Simulation summary

| Formula | Symmetry | Case | Theory | Remark | Result |
|---|---|---|---|---|---|
| cubic ScP | Fm-3m | in the unit cell of GaP | LDA+SOC | - | mean density of states in a window of roughly ±0.2 eV centred on EF 0.137 states/eV per atom |
| Zr3TiS8 | R-3m | - | rev-vdW-DF2 | - | hole eff. mass (directional harmonic avg.) 0.688 m₀ |
| MgY2Ni9 | R3m | +1.5% biaxial strain in the (10-10) plane, other dimensions held | r2SCAN | - | magnetic moment per atom 0.24 Bohr magnetons per atom |
| rhombohedral Cr3MnSe8 | R-3m | ε_biax = -1.5% in the (0001) plane | r2SCAN+rVV10 | - | mean density of states in a window of roughly ±0.4 eV centred on EF 0.427 states/eV per atom; near-EF spin polarization 56.35 %; maximum local spin moment 3.293 Bohr magnetons; strain energy 3.346 meV atom⁻¹; average in-plane stress (tensile positive) -1.649 GPa |
| Nb3SnGe5 | C2 | - | MACE-MPA-0 (machine-learned potential) | without LO-TO splitting | maximum zone-center phonon frequency (no LO-TO splitting) 235 cm^-1 |
| tetragonal Nd2MnO4 | I4/mmm | - | PBEsol | doubtful | maximum local spin moment 2.807 Bohr magnetons |
| hexagonal Cu2GaFeO4 | P-6m2 | - | PBEsol+DMFT | - | maximum long-time d-shell magnetic moment in the paramagnetic phase 4.732 Bohr magnetons; highest instantaneous on-site magnetic moment of the d electrons 4.757 Bohr magnetons |
| trigonal Mg3Cd2HgSe6 | P3m1 | pressurized to 4 GPa | r2SCAN | - | average electron effective mass 0.15 m₀ |
| monoclinic CuSn2Sb3 | Cc | pressurized to 1 GPa | r2SCAN | - | longest Sb–neighbour distance in the first coordination sphere 2.856 Å; relative volume change -1.925 % |
| Sn5STe4 | R3m | - | SevenNet-l3i5 (machine-learned potential) | - | formation energy per atom -0.31 eV atom⁻¹ |
| orthorhombic InAlPAs | Pmm2 | uniaxial [001] strain of +1.5% | PBEsol | - | volume per atom 24.1 Å3/atom |
| trigonal Rh5Mn | P-3m1 | - | SevenNet-l3i5 (machine-learned potential) | - | lowest optical-branch frequency at the BZ center (negative for an imaginary mode) 55.67 cm^-1 |